Calculated properties

O vacancy near the interface of SiO2 on Si0.75Ge0.25(001) strained to Si, 0.9 Å into the Si0.75Ge0.25 from interface 1, total charge 0, reaction: Si-Si + H2O → Si-OH + H-Si / HSE06 hybrid DFT (remark: one path at one site in one model; the bonds that change differ from those named; the reactants have a lower arrangement; not checked against measurements) / relative energy of the initial state (zero: separated neutral site and H2O gas molecule): 0.11 eV
TiAl (space group P4/mmm), He trapped at a vacancy of Al, He next to 5 Ti and 7 Al, one Ti atom moved from its own site to a site of Al, including the vacancy's formation, He taken from He gas, removed Al referred to the pure element / r2SCAN meta-GGA (remark: not checked against measurements; run without spin, though r2SCAN would give the crystal moments) / E_sol (no ZPE): 4.45 eV / heat of solution with zero-point correction: 4.51 eV
WO2(OH)-NHWO2OH + OH⁻ reaction in water (W–N cleavage, cluster model of an oxidized W nitride surface), 3 extra explicit H2O, [etchant] = 1 M, hydrolysis pathway / r2SCAN-D4/SMD//B3LYP-D4 (remark: this method missed its lab check; includes the metal's uptake of water; the metal may hold too few waters; forms with a further bridge, which can be much lower, were left out) / ΔG of the reactant complex vs. separated reactants (25 °C): -123.8 kJ mol⁻¹ / ΔGTS relative to the free reactants for W–N bond scission at 25 °C: -113.7 kJ mol⁻¹ / relative Gibbs energy of the post-reaction complex (25 °C, separated reactants as zero): -192.2 kJ mol⁻¹
GaN, Zn_Ga–F_i center, charge -1, Cs symmetry, local vibrational mode: the 5th highest of 6, in a phonon gap / r2SCAN meta-GGA / normalized kinetic energy distribution (KED) weight in the mode for a neighboring N atom 2.20 Å away from the defect's F: 0.60 / kinetic energy distribution (KED) fraction for the F atom in the defect: 0.27 / kinetic energy fraction of the mode localized on a Ga neighbor at 2.41 Å from the defect F: 0.02 / kinetic energy fraction of the mode localized on a Ga neighbor at 2.42 Å from the defect F: 0.02 / angle between the c axis and the displacement of the defect F atom: 43 degrees
clean TiN(100), Cl atom (bonded to Ti of the surface) of reacted SiMeCl3 (split into CH3Cl2Si (on Ti) and Cl (on Ti)), adsorbate coverage of 0.86 per nm² / r2SCAN ΔSCF on r2SCAN+rVV10 geometries (remark: its lab check passed, but had no case like this; other products may be lower) / Cl 2p3/2 BE (vs. EF, one-point calibration to experiment): 198.08 eV
alpha-quartz SiO2 (space group P3221), Mg_Si–Mg_Si center, spin-1/2 center with charge -1 and roughly C1 symmetry / DD-PBE0 on HSE06 geometries / N↑ − N↓ summed over all Mg atoms: 0.00 electrons / N↑ − N↓ summed over all O atoms: 1.00 electrons / N↑ − N↓ summed over all Si atoms: 0.00 electrons
reaction Ni(CH2CHCH2)(Cp)* → Ni(Cp)* + CH2CHCH2* on Ni/Si-terminated NiSi(010) (axes b < a < c) / rev-vdW-DF2 (remark: this method missed its lab check) / activation barrier relative to the adsorbed reactant: 0.01 eV / transition-state energy relative to the gas-phase reactant: -2.66 eV
MgO (space group Fm-3m), Ti on Mg's site, charge +1, spin 1/2, about D4h symmetry, nucleus: Ti with 6 O at 2.01 to 2.09 Å, part of the defect and with the most spin / PBEsol on HSE06 geometries (remark: transition-metal guests' couplings missed their lab check; much of the isotropic part may be the PAW potential's error; the orbital term is left out, and may be large) / isotropic part of the ⁴⁷Ti hyperfine tensor: 34.9 MHz
wurtzite ZnO(10-10) bearing 11.9 F per nm² after fluorination, surface Zn atom (bonded to 3 F and O, and to F of the adsorbate; 1.2 Å below the adsorbate-free surface's top heavy atom) beside reacted NF3 (split into NO (with O from the slab, with no bond to the surface) and 3 × F (on Zn)), adsorbate coverage of 0.75 per nm² / r2SCAN+rVV10 (remark: the surface is metastable, as it has a lower form; other products may be lower) / shortest Zn–F bond length: 1.93 Å / maximum Zn–F bond length: 2.10 Å / d_Zn-O: 2.10 Å / interatomic distance of the Zn-F bond (substrate to adsorbate): 2.07 Å
polar orthorhombic (Pca21) Hf0.25Zr0.75O2 with Si on 6.25% of the cation sites, stress-free, one quasi-random Zr23Hf7Si2O64 cell, single domain, axis 1 the long one and 3 along the polarization as counted from fluorite / r2SCAN+rVV10 (remark: not checked against measurements; a more distorted form of the stress-free polar phase is lower) / second-order elastic constant C44: 79 GPa / second-order elastic constant C55: 46 GPa / second-order elastic constant C66: 95 GPa
clean Ta(110), ordered monolayer of the alkyne C8H6 (R-C≡CH → RCC* + ½ H2, R = phenyl), 4.35 × 10¹⁴ molecules/cm², 2 per cell / rev-vdW-DF2 (remark: this kind of calculation missed its lab check; such changes were mostly too negative) / work function difference (coated minus uncoated): -0.80 eV
free-standing Hf0.5Zr0.5O2 slab (parent phase: tetragonal P42/nmc, orientation: (112), cation layers: 8), Miller indices referred to a 3.6 × 3.6 × 5.2 Å cell, alternating Hf and Zr planes, 1 O each replaced by 2 Cl per surface per 37 Å² cell / r2SCAN+rVV10 (remark: not checked against measurements; it may have no barrier to the lower form; only metastable) / surface energy (mean of both faces, relative to the crystal and free HCl and H2O at 0 K): 0.7 J/m2 / energy with respect to the bulk monoclinic (P21/c) phase and isolated HCl and H2O molecules at 0 K: 294.9 meV per cation / excess energy over the most stable geometry identified for the same slab: 44 meV per cation / absolute value of the vacuum-level discontinuity across the film: 0.11 eV
Al7BN8 (space group Cm), Ir_B, ordered alloy / HSE06 hybrid DFT / ZPL position for hole capture by a center of charge -1: 2.99 eV / lattice reorganization energy λ (h⁺ capture, initial q = -1): 0.92 eV / mean energy of the phonons coupled to hole capture by a centre of charge -1: 66 meV / lower-bound estimate of the Huang–Rhys parameter S for hole trapping in charge state -1: 14.1 / classical hole capture barrier from the configuration coordinate diagram (initial charge -1): 1.16 eV / emission peak energy for radiative hole capture in charge state -1: 2.07 eV
β-Si3N4(0001) with 6.0 OH and 6.0 NH per nm², band of the N-H stretch of weakly hydrogen-bonded NH bonded to two Si (one mode per cell) at the reacting site after the step O-H* + HfCl4 → O-HfCl3* + HCl, 1.5 nm² cell / HSE06-D3(BJ) (remark: not checked against measurements; the product may have lower forms) / surface-normal component of the infrared intensity per cell: 10 km/mol
hydroxylated monoclinic HfO2(-111) slab carrying 2.3 bridging and 2.3 terminal OH groups per square nanometer, band of the Hf-O stretch of OH bonded to Al and Hf (one mode per cell) at the reacting site after the step O-H* + AlEt3 → O-AlEt2* + C2H6, 1.3 nm² supercell / r2SCAN+rVV10 (remark: not checked against measurements; the product may have lower forms) / surface-normal component of the infrared intensity per cell: 3.4 km/mol
rhombohedral BaTiO3 (space group R3m), Au_i / DD-RSH-CAM (remark: a lower state may be missing; spin-orbit coupling matters here, and is left out; less sure for a partly filled d or f shell; the carriers may be the host's own; a charge may not be stable; this method missed its lab check) / transition level ε(3+/4+) measured from the VBM: 1.19 eV / transition level ε(3+/4+) measured down from the CBM: 4.01 eV
an extra Co atom in amorphous Si4O5N2, charge 0, mean over cells' lowest sites / DD-PBE0 on r2SCAN geometries (remark: not checked against measurements; a learned potential made the glass; charge or spin leaves the guest in some cells; an electronic state is unsure) / E_sol vs. isolated Co atom: -1.55 eV
GaP (F-43m) with Ge on 1.56% of the P sites (3.9×10²⁰ cm⁻³), periodic array of neutral dopants, at the undoped r2SCAN lattice, no spin-orbit coupling / r2SCAN meta-GGA (remark: not checked against measurements) / host-core-aligned shift of the valence band maximum (VBM) with doping: 0.145 eV / band-unfolding weight of the VBM state: 79 % / VBM weight on Ge: 8.8 % / ΔEC on doping (host-core aligned): 0.023 eV / conduction-band-edge spectral weight after doping: 99 % / atom-projected weight of Ge at the conduction band edge EC: 0.2 %
clean c-TaN(100) with a distorted structure, surface Ta atom (bonded to 5 N, and to N of the adsorbate; 0.6 Å below the adsorbate-free surface's top heavy atom; one of 2 alike) beside intact adsorbed SiH2(NEt2)2, adsorbate coverage of 0.65 per nm² / PBEsol ΔSCF on r2SCAN+rVV10 geometries (remark: its lab check passed, but had no case like this; the thin slab distorts; the surface is metastable, as it has a lower form; the slab is probably too thin, so it may be 0.4 eV off; its calibration, in a metal, may not carry over) / Ta 4f7/2 BE (vs. EF, one-point calibration to experiment): 23.67 eV
amorphous In-Ga-Zn oxide (In:Ga:Zn = 1:3:2), H atom (of a hydroxyl; nearest O at 0.970 and 2.24 Å; its O has Zn at 2.00 Å (which has 4 O), Ga at 2.14 Å (5 O), In at 2.46 Å (6 O)) at interstitial H (charge -1; as a hydroxyl; nearest metals Zn at 2.7 Å, Ga at 2.7 Å, Ga at 2.9 Å, In at 2.9 Å and Ga at 3.2 Å) / LAK on r2SCAN geometries (remark: such values missed their lab check, which had only other elements; a learned potential made the glass; metals trap two of the electrons, and in HSE06 such forms are almost never as stable as charge +1) / C_Q (e²qQ/h) of ²H: 0.286 MHz / quadrupolar asymmetry parameter ηQ: 0.01
In-Ga-Zn oxide (amorphous, 2:1:3 metal atomic ratio), O atom (bonded to 4 Zn at 1.85 to 2.03 Å), defect-free quenched configuration #5 / r2SCAN meta-GGA (remark: such values missed their lab check; a learned potential made the glass; the sign means little, as η is near 1) / NQCC C_Q for ¹⁷O: 1.85 MHz / quadrupolar asymmetry parameter ηQ: 0.91
GaAs (F-43m) with B on 1.56% of the Ga sites (3.4×10²⁰ cm⁻³), periodic array of neutral dopants, at the undoped r2SCAN lattice, no spin-orbit coupling / LAK on r2SCAN geometries (remark: not checked against measurements) / change in energy on doping of the lowest level arising from the conduction band edge splitting: -0.078 eV / unfolded spectral weight of the lowest component of the split conduction band minimum: 86 % / doping-induced shift of the second-lowest level of the split conduction band edge: 0.204 eV / fraction of conduction-band-edge spectral weight in the second lowest of the split levels: 11 %
an N dangling bond (backed by three Ga) with added F near the interface of SiO2 on the polar faces of Al0.25Ga0.75N, 1.1 Å into the Al0.25Ga0.75N from interface 2, the N face, (000-1), of Al0.25Ga0.75N against SiO2 / r2SCAN meta-GGA (remark: one site in one model; shallow levels aren't counted; a lower structure may be missing; the passivant doesn't stay bonded at the defect; the defect moves or rebonds away from this site; the carrier is trapped on other atoms nearby) / equilibrium charge state with EF = E_VBM of Al0.25Ga0.75N: 1 e / q (EF at Al0.25Ga0.75N CBM): -2 e
tetragonal rutile SnO2, Sc_Sn, charge +1, spin 1, about C2v symmetry, nucleus: Sc with 6 O at 2.01 to 2.27 Å, part of the defect, 2.27 Å from the atom with the most spin / HSE06 hybrid DFT / N↑ − N↓ in the atom's Voronoi cell: -0.018 electrons / site-projected net spin of s character (PAW sphere): -0.002 electrons / local p-channel spin population (PAW-sphere projection): -0.004 electrons / d-orbital spin population in the atom's PAW sphere: -0.017 electrons
ordered Mg0.5Zn0.5Se (space group P-4m2), B_Mg, chemically ordered alloy, elemental reservoirs (Δμi = 0 for all species) / HSE06 hybrid DFT (remark: not checked against measurements) / formation energy (EF = Eg/2): 3.44 eV / lowest-formation-energy charge state at midgap: 1 e / formation energy at the VBM for charge state +1: 1.97 eV
molybdenite (MoS2) (space group P63/mmc), N_S–P_S center, 2H polytype, at the measured lattice, charge 0, C3v symmetry, local vibrational mode: the highest of 2, 2-fold degenerate / DFT (PBEsol) (remark: the structure may be metastable in r2SCAN) / ν_harm: 650 cm^-1
CdTe:N (F-43m, N_N = 2.3×10²⁰ cm⁻³, 1.56% of Te sites), regular array of uncharged dopant atoms, r2SCAN+rVV10-optimized cell of the undoped host, spin-orbit effects omitted / LAK on r2SCAN geometries (remark: not checked against measurements) / change in energy on doping of the lowest level arising from the conduction band edge splitting: -0.133 eV / unfolded spectral weight of the lowest component of the split conduction band minimum: 88 % / doping-induced shift of the second-lowest level of the split conduction band edge: 0.644 eV / fraction of conduction-band-edge spectral weight in the second lowest of the split levels: 10 %
W(110)/a-Al2O3/W(110) MIM structure with 6.2 added oxygen atoms per nm², W atom (bonded to 1 H at 1.76 Å and 10 W at 2.62 to 3.21 Å; bonded to the added H; in the electrode's outer plane) at H on O's site (1.5 Å into the amorphous Al2O3 from the electrode's outer plane) in a stack / r2SCAN ΔSCF (remark: atoms' shifts narrowly missed their lab check; one small model of the interface; the stack has a lower, rebuilt form; includes a wider rearrangement of the stack; atoms move off their sites) / W 4f7/2 core-electron binding energy (CEBE) from the Fermi level, with one-line calibration to experiment: 30.50 eV / W 4f XPS peak shift on the binding-energy scale, measured from the mean position inside the defect-free electrode: -0.62 eV
amorphous In-Ga-O with In:Ga = 3:1, O atom (bonded to 3 In; 2.61 Å from the defect) at an O vacancy holding one H (charge -1; as H on metal; the missing O was bonded to 2 In and 2 Ga; nearest metals Ga at 1.8 Å, In at 2.3 Å, In at 2.6 Å, Ga at 3.4 Å and Ga at 3.5 Å) / LAK on r2SCAN geometries (remark: such values missed their lab check; a learned potential made the glass; the structure isn't a minimum in HSE06; it may ionize in a larger cell; metals trap two of the electrons, and in HSE06 such forms are almost never as stable as charge +1; includes a lasting rearrangement of the glass) / NQCC C_Q for ¹⁷O: 4.32 MHz
Sb-doped MgZnO2 (Pmc2₁) with 3.12% of the Mg sites replaced by Sb (6.6×10²⁰ cm⁻³), chemically ordered alloy, periodic neutral impurities, r2SCAN lattice of the undoped host / r2SCAN meta-GGA (remark: the same calculation in HSE06 missed its lab check) / SOC-induced change in the optical effective mass (undoped host, rigid-band approximation, same electron concentration): 0.0 %
H-covered (0001) surface of InN, reaction Al(CH3)3(g) + H* → Al(CH3)2* + CH4(g) (exchange with a surface group; the molecule's C atom bonds to the surface group's H atom, and the rest of the molecule stays on the surface) at a surface In atom, three-quarters of the surface atoms H-terminated, A = 1.30 nm² per cell / transition-state theory on HSE06-D3(BJ)//r2SCAN+rVV10 (remark: not checked against measurements; a carrier lies partly on the slab's underside; the barrier may be largely the molecule's release from another site) / log10 r (r in s⁻¹ per free site), from the gas phase at 1 Torr and 400 °C: -0.4 / log10 r (r in s⁻¹ per free site), from the gas phase at 1 Torr and 550 °C: -0.3 / log10 r (r in s⁻¹ per free site), from the gas phase at 1 Torr and 700 °C: -0.3 / log10 of the rate constant in s⁻¹ from the adsorbed state at 400 °C: 3.2 / log10 of the rate constant in s⁻¹ from the adsorbed state at 550 °C: 4.9 / log10 of the rate constant in s⁻¹ from the adsorbed state at 700 °C: 6.0
amorphous In-Ga-O with In:Ga = 1:5, O atom (bonded to 1 In and 2 Ga; 2.66 Å from the defect) at an O vacancy with one H 4.1 Å away (charge +1; as H on metal; the missing O was bonded to 3 Ga; the metals nearest to the vacant site are Ga at 2.2 Å, Ga at 2.6 Å, Ga at 2.9 Å, Ga at 3.1 Å and Ga at 3.1 Å) / r2SCAN meta-GGA (remark: such values missed their lab check; a learned potential made the glass) / NQCC C_Q for ¹⁷O: -3.93 MHz / quadrupolar asymmetry parameter ηQ: 0.83